Calculated properties

CaF6Tc (P312, no. 149) was studied in r2SCAN meta-GGA, where its shortest Tc–F bond length equals 1.94 Å and its shortest Ca–F bond length equals 2.26 Å.

Within r2SCAN meta-GGA, InGaMoO6 (P42nm) is found to have a shortest Mo–O bond length of 1.87 Å, a shortest Ga–O bond length of 1.97 Å and a shortest In–O bond length of 2.12 Å.

Within r2SCAN meta-GGA, Ge3RhY (P2/m, no. 10) is found to have a shortest Rh–Ge bond length of 2.38 Å and a shortest Y–Ge bond length of 3.14 Å.

Within r²SCAN+U, CrCsF3 (I4/mcm, no. 140) is found to have a shortest Cr–F bond length of 1.96 Å and a shortest Cs–F bond length of 3.07 Å.

Within r2SCAN meta-GGA, Cu3Au8In2 (Cmmm) is found to have a shortest Cu–Au bond length of 2.66 Å, a d_NN(Cu–Cu) of 2.70 Å and a shortest Au–In bond length of 2.82 Å.

CaZnSn (P63mc) was studied in r2SCAN meta-GGA, where its shortest Zn–Sn bond length equals 2.77 Å and its shortest Ca–Zn bond length equals 3.04 Å.

Within r2SCAN meta-GGA, La2MgNbO6 (P21/c, no. 14) is found to have a shortest Nb–O bond length of 2.04 Å, a shortest Mg–O bond length of 2.07 Å and a shortest La–O bond length of 2.41 Å.

Within r2SCAN meta-GGA, Ca2Pd5Zn4 (Fmmm, no. 69) is found to have a shortest Pd–Zn bond length of 2.48 Å and a shortest Ca–Zn bond length of 3.21 Å.

Au4Ge (Cmmm, no. 65) was studied in r2SCAN meta-GGA, where its shortest Au–Ge bond length equals 2.63 Å.

C8N4S3 (P21/c, no. 14) was studied in r²SCAN+rVV10, where its shortest C–N bond length equals 1.16 Å, its d_NN(C–C) equals 1.36 Å, its shortest N–S bond length equals 1.63 Å and its shortest C–S bond length equals 1.73 Å.

CeN4Sm3 (Cmmm, no. 65) was studied in r2SCAN meta-GGA, where its shortest Ce–N bond length equals 2.49 Å and its shortest Sm–N bond length equals 2.52 Å.

FeSe2Ta (P21/c, no. 14) was studied in r²SCAN+rVV10, where its d_NN(Fe–Fe) equals 2.34 Å, its shortest Fe–Se bond length equals 2.42 Å and its shortest Fe–Ta bond length equals 2.60 Å.